a-SiO2 surface at a coverage of 4.1 OH/nm², band of the N-C stretch of CH2 bonded to C and N (mixed with the rock of CH3 bonded to C; C-C stretch of CH3 bonded to C; one mode per cell) at the reacting site after the step O-H* + Hf(NEtMe)4 → O-Hf(NEtMe)3* + HNEtMe, in-plane cell area of 1.5 nm² | rev-vdW-DF2 (remark: one small patch, and a learned potential made the glass; the product may have lower forms) | bond length averaged over the stretching bonds: 1.468 Å
unpassivated Si(100) reconstructed into asymmetric dimers with p(2×2) periodicity, band of the antisymmetric N-C stretch of CH3 bonded to N (mixed with the skeletal bend at Si bonded to N and three Si; rock of CH3 bonded to N; one mode per cell) at the reacting site after the step SiMe3(NMe2) → SiMe3* + NMe2*, in-plane cell area of 1.2 nm² | r2SCAN+rVV10 (remark: the product may have lower forms) | bond length averaged over the stretching bonds: 1.451 Å | longitudinal interatomic force constant (Cartesian IFC) of the bond: 20.6 eV/Å² | participation of the named motion in the band: 60 %
clean Si0.25Ge0.75(001)-2×1, band of the antisymmetric Ge-H stretch of GeH3 bonded to Si (one mode per cell) at the reacting site after the step GeH4(g) → GeH3* + H* (at the two atoms of one dimer (bare Si and bare Si)), in-plane cell area of 2.5 nm² | PBEsol (remark: the product may have lower forms) | bond length averaged over the stretching bonds: 1.536 Å
Ge(100)-(2×1):H,OH (one of each per dimer, OH at the same end of every dimer in a row), band of the Ge-O stretch of OH bonded to Ge (4 modes per cell), in-plane cell area of 1.3 nm² | PBEsol | bond length averaged over the stretching bonds: 1.807 Å